PBEsol + harmonic transition-state theory on rescaled r2SCAN geometries and vibrations run on tantalum disilicide in P6_222, oxygen diffusing interstitially, in the fastest direction, within the (001) plane (remark: not checked against measurements; reaching this path from the most stable site may cost more) finished: log10 diffusivity (m²/s, T = 100 °C) = -13.2, log10 diffusivity (m²/s, T = 400 °C) = -10.2, log10 diffusivity (m²/s, T = 800 °C) = -8.9, apparent activation energy of the diffusion coefficient at 400 °C = 0.49 eV, log10 of the diffusion pre-exponential factor D_0 (m²/s) at 400 °C = -6.6
harmonic transition-state theory on r2SCAN+rVV10//rev-vdW-DF2 run on the reaction SiHCl3* → SiCl3* + H* on Ni/Si-terminated NiSi(111) precovered with 1.9 Me-amd per nm², 1.54 nm² cell, Me-amd: N,N'-dimethylacetamidinate (remark: the same calculation in rev-vdW-DF2 missed its lab check on clean surfaces' barriers; the layer rearranges into a higher form than its reference, and a lower one may exist; the search may have missed a lower arrangement of the layer; may be too fast, as any rise to the separated fragments isn't counted) finished: log10 of the forward rate coefficient in s⁻¹ at 200 °C = 5.7, log10 of the forward rate coefficient in s⁻¹ at 300 °C = 6.8, log10 of the forward rate coefficient in s⁻¹ at 400 °C = 7.5
HSE run on diamond (carbon), substitutional palladium atom, net spin 1 μB at charge +1 and 2 μB at charge 0 (remark: the spin is unsure) finished: mass-weighted lattice relaxation ΔQ between the +1 and 0 charge states = 1.41 amu^½ Å, largest atom displacement on changing charge state, +1/0 = 0.11 Å
r2SCAN molecular dynamics run on monoclinic HfO2(-111), starting from the bare surface, with 2 F put in place of O at 0.8 per nm², recoil ejection of HfF2 from the surface, kick along the outward normal to the group HfF2 as a whole with ligands that it shared with its neighbours, which has 5 Hf-O and 3 F-Hf bonds to the surface and whose Hf lies 1.23 Å below the highest atom, 1.31 nm² cell at 0 K, one trajectory after a recoil of 21.24 eV finished: ΔPE at 129.7 fs = 14.30 eV, ΔPE at 171.08 fs = 13.74 eV, ΔPE at 222.78 fs = 13.51 eV
PBEsol ΔSCF on r2SCAN+rVV10 geometries run on clean (10-10)-oriented GaN surface, F atom (bonded to 2 Ga of the surface) of reacted NF3 (split into N2 (with N from the slab, on Ga) and 3 × F (on Ga)), coverage 1.01 per nm² (remark: its lab check passed, but had no case like this; other products may be lower) finished: F 1s BE (vs. E_vac of the adsorbate-free surface, one-point calibration to experiment) = 690.50 eV
r²SCAN run on NbAl3 in I4/mmm, Ti on Al's site, the lowest of the inequivalent sites (remark: not checked against measurements) finished: Ti impurity formation energy, referenced to bulk Ti and bulk Al = 0.51 eV
r²SCAN run on germanium, substitutional tin atom neighboring a fluorine interstitial, at the measured lattice, charge +1, C1 but nearly Cs symmetry, atom: the defect's F, with 1 Ge and 1 Sn as neighbours finished: highest single-atom vibrational wavenumber with all other atoms frozen = 498 cm-1, Einstein wavenumber along the intermediate principal axis (all other atoms fixed) = 226 cm-1, lowest vibrational wavenumber from the single-atom partial Hessian (all other atoms frozen) = 101 cm-1
optB86b-vdW on r2SCAN geometries run on titanium mononitride in Fm-3m, tin diffusion via vacancies, on N's site, paired with a vacancy of N, rich limits set by the pure elements or spontaneous vacancies, ignoring other compounds (remark: the same calculation in r2SCAN missed its lab check; diffusion in real samples may be far faster) finished: Q with thermal equilibrium vacancies (Ti-rich limit) = 2.83 eV, Q with thermal equilibrium vacancies (N-rich limit) = 5.34 eV
GGA-PBEsol run on t-ZrO2:Ba (P42/nmc) with 6.25% Ba on the cation sublattice and 3.12% charge-compensating V_O on the O sublattice, clamped to the polar phase's (111) plane at -2% biaxial strain, in its own lowest orientation, one quasi-random Zr30Ba2O62 cell (remark: the same calculation in r2SCAN+rVV10 missed its lab check; the tetragonal cell is distorted, and is tetragonal only on average) finished: total energy relative to the ferroelectric orthorhombic (Pca2_1) film = -24.0 meV per formula unit
DD-PBE0 on HSE06 geometries run on α-quartz silicon dioxide, germanium dopant on a silicon site neighboring a hafnium dopant on a silicon site, charge -1, spin 1/2, about C1 symmetry (remark: a lower, rearranged state exists) finished: total germanium spin population = 0.56 electrons, total hafnium spin population = 0.00 electrons, total oxygen spin population = 0.43 electrons, total silicon spin population = 0.02 electrons
B2GP-PLYP-D3(BJ)//ωB97X-D3(BJ) run on gaseous BMe2(NiPr2), name: (diisopropylamino)dimethylborane finished: vertical ionization energy = 8.61 eV
r²SCAN run on C migration along the hcp Ru (11-21)[1-100] symmetric tilt GB (remark: this method missed its lab check) finished: E_m(C_i) along [1-100] = 1.09 eV, E_m(C_i) along [11-2-6] = 1.09 eV